DFT results

crystal & system & theory & remark & result \\
\hline
gallium- and yttrium-codoped wurtzite AlN, with 8.33% and 8.33% of cation sites occupied, respectively & stress-free, one quasi-random Al40Ga4Y4N48 cell, lowest unconstrained path found for polarization reversal in 48 formula units & r2SCAN meta-GGA & not checked against measurements & switching barrier Eb 74.3 meV per formula unit \\
magnesium- and hafnium-codoped wurtzite AlN, with 16.7% and 16.7% of cation sites occupied, respectively & (0001) film at -2% biaxial strain, one quasi-random Al32Mg8Hf8N48 cell, uniform polarization reversal through the layered hexagonal structure & DFT (PBEsol) & not checked against measurements & switching barrier Eb 366.1 meV per formula unit; energy of the polarization-reversed state with respect to the starting state, for a fixed dopant arrangement -5.7 meV per formula unit; Ps along c (ΔP/2) 127.6 μC/cm2 \\
lithium- and titanium-codoped wurtzite GaN, with 8.33% and 16.7% of cation sites occupied, respectively & stress-free, one quasi-random Ga36Ti8Li4N48 cell, lowest unconstrained path found for polarization reversal in 48 formula units & r2SCAN meta-GGA & not checked against measurements & switching barrier Eb 76.5 meV per formula unit \\
wurtzite ZnS with Mg on 33.3% of the cation sites & stress-free, one quasi-random Zn32Mg16S48 cell, uniform polarization reversal through the layered hexagonal structure & DFT (PBEsol) & not checked against measurements & switching barrier Eb 235.3 meV per formula unit; energy of the polarization-reversed state with respect to the starting state, for a fixed dopant arrangement 0.1 meV per formula unit \\
wurtzite GaN with Ca on 8.33% of the cation sites and Si on 8.33% of the cation sites & (0001) film at 0% biaxial strain, one quasi-random Ga40Ca4Si4N48 cell, lowest unconstrained path found for polarization reversal in 48 formula units & HSE06 on r2SCAN+rVV10 geometries & not checked against measurements & switching barrier Eb 93.5 meV per formula unit \\
polar orthorhombic (Pca21) ZrO2 with La on 12.5% of the cation sites and Mo on 6.25% of the cation sites & stress-free, one quasi-random Zr26La4Mo2O64 cell, uniform polarization reversal with oxygen crossing the cation planes, through Pbcm & HSE06 on r2SCAN+rVV10 geometries & not checked against measurements & switching barrier Eb 176.3 meV per formula unit \\
wurtzite AlN with Be on 8.33% of the cation sites and Hf on 8.33% of the cation sites & stress-free, one quasi-random Al40Be4Hf4N48 cell, lowest unconstrained path found for polarization reversal in 48 formula units & DFT-LDA & not checked against measurements & switching barrier Eb 77.6 meV per formula unit \\
Hf0.75Zr0.25O2:Sc (Pca2₁, 12.5% cation-site substitution, 3.12% of O sites vacant for charge balance) & stress-free, one quasi-random Hf21Zr7Sc4O62 cell, uniform polarization reversal with oxygen crossing the cation planes, through Pbcm & DFT (PBEsol) & not checked against measurements & switching barrier Eb 182.3 meV per formula unit; energy of the polarization-reversed state with respect to the starting state, for a fixed dopant arrangement 14.3 meV per formula unit; Ps along c (ΔP/2) 72.6 μC/cm2 \\
polar orthorhombic (Pca21) Hf0.5Zr0.5O2 with La on 6.25% of the cation sites and Ta on 6.25% of the cation sites & (001) film at 0% biaxial strain, one quasi-random Hf14Zr14La2Ta2O64 cell, uniform polarization reversal through the tetragonal structure & DFT-LDA & not checked against measurements; probably an upper bound & switching barrier Eb 39.2 meV per formula unit \\
calcium- and silicon-codoped wurtzite GaN, with 16.7% and 16.7% of cation sites occupied, respectively & (0001) film at +2% biaxial strain, one quasi-random Ga32Ca8Si8N48 cell, lowest unconstrained path found for polarization reversal in 48 formula units & HSE06 on r2SCAN+rVV10 geometries & not checked against measurements & switching barrier Eb 75.7 meV per formula unit \\
gallium- and yttrium-codoped wurtzite AlN, with 12.5% and 12.5% of cation sites occupied, respectively & stress-free, one quasi-random Al36Ga6Y6N48 cell, uniform polarization reversal through the layered hexagonal structure & HSE06 on r2SCAN+rVV10 geometries & not checked against measurements & switching barrier Eb 239.9 meV per formula unit \\
beryllium- and zirconium-codoped wurtzite GaN, with 25% and 25% of cation sites occupied, respectively & stress-free, one quasi-random Ga24Be12Zr12N48 cell, lowest unconstrained path found for polarization reversal in 48 formula units & HSE06 on r2SCAN+rVV10 geometries & not checked against measurements & switching barrier Eb 59.1 meV per formula unit \\
polar orthorhombic HfO2 (space group 29) with a cation-site Ce fraction of 12.5% & (001) film at 0% biaxial strain, one quasi-random Hf28Ce4O64 cell, uniform polarization reversal with oxygen crossing the cation planes, through Pbcm & r2SCAN+rVV10 & not checked against measurements & switching barrier Eb 164.0 meV per formula unit; energy of the polarization-reversed state with respect to the starting state, for a fixed dopant arrangement -0.3 meV per formula unit; Ps along c (ΔP/2) 71.4 μC/cm2 \\
wurtzite AlN co-doped with 25% Mg and 25% Hf on the cation sublattice, with the dopants filling adjacent basal planes one after another & stress-free, Al24Mg12Hf12N48 cell, uniform polarization reversal through the layered hexagonal structure & HSE06 on r2SCAN+rVV10 geometries & not checked against measurements & switching barrier Eb 47.8 meV per formula unit \\
Hf0.5Zr0.5O2:Sr (Pca2₁, 6.25% cation-site substitution, 3.12% of O sites vacant for charge balance) & (001) film at -2% biaxial strain, one quasi-random Hf15Zr15Sr2O62 cell, uniform polarization reversal with the polar and spacer layers swapping roles & r2SCAN meta-GGA & not checked against measurements & switching barrier Eb 69.8 meV per formula unit; energy of the polarization-reversed state with respect to the starting state, for a fixed dopant arrangement 66.4 meV per formula unit; Ps along c (ΔP/2) 49.8 μC/cm2 \\
zinc- and titanium-codoped wurtzite GaN, with 16.7% and 16.7% of cation sites occupied, respectively & (0001) film at 0% biaxial strain, one quasi-random Ga32Zn8Ti8N48 cell, lowest unconstrained path found for polarization reversal in 48 formula units & r2SCAN+rVV10 & not checked against measurements & switching barrier Eb 99.1 meV per formula unit \\
polar orthorhombic (Pca21) ZrO2 with Sr on 6.25% of the cation sites and Mo on 6.25% of the cation sites & stress-free, one quasi-random Zr28Sr2Mo2O64 cell, uniform polarization reversal with the polar and spacer layers swapping roles & DFT (PBEsol) & not checked against measurements & switching barrier Eb 16.8 meV per formula unit; energy of the polarization-reversed state with respect to the starting state, for a fixed dopant arrangement -5.2 meV per formula unit; Ps along c (ΔP/2) 51.9 μC/cm2 \\
Hf0.5Zr0.5O2:Lu (Pca2₁, 6.25% cation-site substitution, 1.56% of O sites vacant for charge balance) & (111) film at -2% biaxial strain, one quasi-random Hf15Zr15Lu2O63 cell, uniform polarization reversal with oxygen crossing the cation planes, through Pbcm & r2SCAN meta-GGA & not checked against measurements & switching barrier Eb 151.0 meV per formula unit; energy of the polarization-reversed state with respect to the starting state, for a fixed dopant arrangement 9.5 meV per formula unit; Ps along c (ΔP/2) 66.6 μC/cm2 \\
wurtzite AlN containing 25 at.% dysprosium relative to total cations & stress-free, one quasi-random Al36Dy12N48 cell, uniform polarization reversal through the layered hexagonal structure & r2SCAN+rVV10 & not checked against measurements & switching barrier Eb 250.5 meV per formula unit; energy of the polarization-reversed state with respect to the starting state, for a fixed dopant arrangement 10.8 meV per formula unit; Ps along c (ΔP/2) 113.8 μC/cm2 \\
Hf0.25Zr0.75O2:Ba (Pca2₁, 6.25% cation-site substitution, 3.12% of O sites vacant for charge balance) & stress-free, one quasi-random Zr23Hf7Ba2O62 cell, lowest unconstrained path found for polarization reversal in 32 formula units & DFT-LDA & not checked against measurements & switching barrier Eb 22.3 meV per formula unit \\
HfO2:Y (Pca2₁, 6.25% cation-site substitution, 1.56% of O sites vacant for charge balance) & (001) film at -2% biaxial strain, one quasi-random Hf30Y2O63 cell, lowest unconstrained path found for polarization reversal in 32 formula units & HSE06 on r2SCAN+rVV10 geometries & not checked against measurements; the path passes a structure below both polar states & switching barrier Eb 31.5 meV per formula unit \\
Hf0.5Zr0.5O2 in the polar orthorhombic Pca2_1 structure with Se substituted on 3.12% of the anion sites & stress-free, one quasi-random Hf16Zr16O62Se2 cell, uniform polarization reversal through the tetragonal structure & HSE06 on r2SCAN+rVV10 geometries & not checked against measurements; the tetragonal structure is distorted & switching barrier Eb 78.8 meV per formula unit \\
polar orthorhombic (Pca21) Hf0.5Zr0.5O2 with Zn on 3.12% of the cation sites and W on 3.12% of the cation sites & stress-free, one quasi-random Hf15Zr15ZnWO64 cell, uniform polarization reversal through the tetragonal structure & r2SCAN+rVV10 & not checked against measurements; the tetragonal structure is no minimum here, so the path may pass by others & switching barrier Eb 53.2 meV per formula unit; energy of the polarization-reversed state with respect to the starting state, for a fixed dopant arrangement -0.1 meV per formula unit; Ps along c (ΔP/2) 53.1 μC/cm2 \\
calcium- and hafnium-codoped wurtzite AlN, with 8.33% and 8.33% of cation sites occupied, respectively & (0001) film at +2% biaxial strain, one quasi-random Al40Ca4Hf4N48 cell, uniform polarization reversal through the layered hexagonal structure & DFT-LDA & not checked against measurements & switching barrier Eb 196.1 meV per formula unit; energy of the polarization-reversed state with respect to the starting state, for a fixed dopant arrangement 11.2 meV per formula unit; Ps along c (ΔP/2) 110.7 μC/cm2 \\